DFT results

formula; symmetry; system; theory; result
BeGeHgSe4; #82; -; DFT-r2SCAN; "electronic permittivity, as AMSET was given it 8.2; holes' deformation potential 2.1 eV; peak figure of merit with holes at 300 K for an assumed lattice 0.13; mobility of holes at 300 K by AMSET along the second-best axis 63 cm²/(V s); share of polar phonons in the pure crystal's scattering of holes at 300 K 96 %; conductivity with 10¹⁹ holes per cm³ at 300 K by AMSET 125 S/cm"
CdZnGeS4; I-4; -; perturbation theory (r2SCAN); electronic permittivity, as AMSET was given it 5.6
Cl6NbTl; #148; temperature: 300, bands: hse06, carriers: holes, doping: 19; perturbation theory (r2SCAN); electronic permittivity, as AMSET was given it 4.3
BaBiClMg; #129; temperature: 300, bands: hse06, carriers: electrons, doping: 19; perturbation theory (r2SCAN); electronic permittivity, as AMSET was given it 7.3